Task: estimate the PET-OMat-S (machine-learned potential) result for W-site Nb (NbW) in ordered W$_{0.5}$Mo$_{0.5}$N (No. 164) (1-in-9 replacement).
Answer: energy of substitution -1.31 eV

Task: estimate the vdW-DF result for ZnCd3O4 (P-43m).
Answer: mean atomic volume 16.4 Å³ per atom

Q: What does MACE-MPA-0 (machine-learned potential) give for LaScTa₂O₈ (Cm) (remark: doubtful: the cell and its end members may not have kept one structure)?
A: The ΔH$_{mix}$ relative to LaTaO$_4$ (Cmc21) and ScTaO$_4$ (Cmc21) is 10.17 meV per atom.

Task: estimate the HSE06@PBE result for a (010)-oriented surface of ordered Hf$_{0.5}$Zr$_{0.5}$O$_2$ (No. 7) (5.2 Å thick).
Answer: calculated E$_g$ 5.82 eV

Q: What does r2SCAN+D4 give for MgHg2S2Se (P3m1) (remark: doubtful: it includes the strain energy of another functional's geometry)?
A: The formation energy from the elements is -0.68 eV/atom.

Q: What does r2SCAN+rVV10 give for ordered Hf$_{0.5}$Zr$_{0.5}$Ge$_{0.5}$Si$_{0.5}$O$_4$ (No. 82)?
A: The CBM effective mass is 2.24 m_0.

Q: What does DFT-LDA give for a (101)-oriented surface of manganese distannide (No. 140) (10.3 Å thick)?
A: The magnetic moment per atom is 0.72 μB/atom.

Q: What does DFT (PBE) give for BaZrO3 (I4/mcm)?
A: The a-axis length is 5.983 Å and the c-axis length is 8.464 Å.

Q: What does HSE06@PBE give for a (010)-oriented surface of YIn$_2$GaN$_4$ (No. 8) (7.1 Å thick)?
A: The electron affinity is 3.38 eV.

Q: What does BLYP give for Pb$_4$SnSe$_5$ (No. 166) (remark: doubtful: it includes the strain energy of another functional's geometry)?
A: The formation energy from the elements is -0.51 eV/atom.

Task: estimate the PBE+D3(BJ) result for RbLuSe$_2$ (No. 166).
Answer: calculated largest gap near E$_F$ 1.979 eV and calculated occupied-unoccupied gap 1.979 eV

Task: estimate the r2SCAN+rVV10 result for YSc$_2$AlO$_6$ (No. 146).
Answer: mean atomic volume 11.4 Å³ per atom